Formula, Space group, Functional, Remark, Formation energy [eV/atom]
Si4C3Ge, P3m1, DFT-LDA, doubtful: it includes the strain energy of another functional's geometry, 0.07
WTaN₂, P-6m2, GGA-PBE, -, -0.79
SnGaCu₆, Pmm2, PET-OMAD-S (machine-learned potential), -, -0.06
YScO3, P3m1, SevenNet-0 (machine-learned potential), -, -3.48
Cd₃Hg₃SeTe₅, P3m1, WC, doubtful: it includes the strain energy of another functional's geometry, -0.24
In₂Sc₂YN₅, Cmcm, PET-OMAD-S (machine-learned potential), -, -1.08
Pd₂TiTe₄Se₂, P3m1, MACE-MPA-0 (machine-learned potential), doubtful: it includes the strain energy of another functional's geometry, -0.41
PbSb2O6-type calcium metaantimonate, P-31m, DFT-LDA, doubtful: it includes the strain energy of another functional's geometry, -2.23
Si₆O, P-31c, GGA-PBEsol, -, 0.09
TiSn2GeO8, Cmm2, r²SCAN, -, -2.22
MoTiN₂, P-6m2, r²SCAN, -, -1.17
Zr₂SrBaO₆, Amm2, DFT-LDA, -, -3.68
SnHfO₄, P4/mmm, MS2, doubtful: it includes the strain energy of another functional's geometry, -2.65
In4Sb3As, P-43m, PET-OMAD-S (machine-learned potential), -, -0.09
SbB2N3, P-6m2, PET-MAD-S 1.6 (machine-learned potential), doubtful: it includes the strain energy of another functional's geometry, 1.39
Pb₂ZrTiO₆ (PZT 50/50), P4mm, GGA-PBEsol, -, -2.48